Task: estimate the r2SCAN+rVV10 result for a neutral P atom on Si's site in H-covered 4H-SiC(0001) (0.98 nm² cell).
Answer: Bader charge of the P atom (in the top atomic layer) 2.60 e, Bader charge of the P atom (in the third atomic layer) 2.58 e, Bader charge of the P atom (in the fifth atomic layer) 2.46 e and Bader charge of the P atom (in the top atomic layer, without that site's H) 1.29 e

Q: What does DFT (r2SCAN) give for the point defect P(Ta) in B-Ta₂O₅ (remark: this charge state isn't settled)?
A: The QTAIM charge of the P atom with the defect in the +2 charge state is 3.88 e and the QTAIM charge of the P atom with the defect in the +1 charge state is 3.90 e.

Q: What does DFT (r2SCAN) give for the point defect P(O) in α-quartz SiO₂ (remark: this charge state isn't settled)?
A: The QTAIM charge of the P atom with the defect in the +5 charge state is 2.33 e, the QTAIM charge of the P atom with the defect in the +3 charge state is 0.84 e, the QTAIM charge of the P atom with the defect in the +2 charge state is 0.10 e, the QTAIM charge of the P atom with the defect in the +1 charge state is -0.59 e, the QTAIM charge of the P atom with the defect in the 0 charge state is -1.29 e and the QTAIM charge of the P atom with the defect in the -1 charge state is -1.93 e.

Q: What does r2SCAN+rVV10 give for the point defect P(Te) in rhombohedral Sb₂Te₃ (at the 6c position, 3 × Sb at ⟨d⟩ = 3.00 Å)?
A: The QTAIM charge of the P atom with the defect in the -1 charge state is -0.64 e.

Q: What does r2SCAN+rVV10 give for the point defect P(S) in 2H-MoS₂ [P6₃/mmc]?
A: The QTAIM charge of the P atom with the defect in the -1 charge state is -0.49 e.

Q: What does DFT (r2SCAN) give for the point defect P(Zr) in ordered Hf₀.₅Zr₀.₅O₂ [Cmmm]?
A: The QTAIM charge of the P atom with the defect in the +1 charge state is 3.83 e and the QTAIM charge of the P atom with the defect in the -1 charge state is 2.28 e.